tetragonal SrCuO2, Ga_Cu center, substitution level 1/8 / HSE06 / substitutional energy -2.28 eV
BaNi2P2O8 (space group R-3, rhombohedral), Si_P center, substitution level 1/8 / PBEsol (remark: not the ground state; doubtful) / substitutional energy 0.22 eV
Au4Sn3 (space group I-43d, cubic), Sb_Sn center, substitution level 1/12 / PBEsol+D3(BJ) (remark: doubtful: it includes the strain energy of another functional's geometry) / substitutional energy 0.47 eV
Sc3HfC2S2 (space group P3m1), Te substituting for S (next to 3 Hf and 3 Sc), 1 in 8 / HSE06 / substitutional energy 2.71 eV
Ga2Al4N3P3 (space group P3m1), In substituting for Ga (4-fold site), 1 in 8 / r2SCAN+D3(BJ) / substitutional energy 1.27 eV
YNiP (space group P63/mmc, hexagonal), Fe_Ni center, substitution level 1/12 / r2SCAN / substitutional energy 1.45 eV
RuNi3Al4 (space group P4/mmm, tetragonal), Fe_Ni center (next to 8 Al and 6 Ni), substitution level 1/12 / PET-OMat-S (machine-learned potential) / substitutional energy 0.58 eV
Al2SiO5 (space group Pnnm), Ge substituting for Si, 1 in 4 / AM05 (remark: doubtful: it includes the strain energy of another functional's geometry) / substitutional energy 3.84 eV
ZnIn4Ga5 (space group P1, triclinic), Tl_Ga center (site 2 of 5), substitution level 1/15 / HSE06 / substitutional energy 0.15 eV
tetragonal Cu3AsS4, Ni_Cu center (site 1 of 2), substitution level 1/15 / HSE06 / substitutional energy 0.77 eV
Bi2Te3-type diindium tritelluride, Ge_In center, substitution level 1/14 / PET-OMat-S (machine-learned potential) (remark: doubtful: it includes the strain energy of another functional's geometry) / substitutional energy 0.49 eV
ScFeCo2Sb2 (space group Pmn21), Cu substituting for Co (next to 1 Fe, 4 Sb and 3 Sc), 1 in 8 / PET-OMat-S (machine-learned potential) / substitutional energy 0.32 eV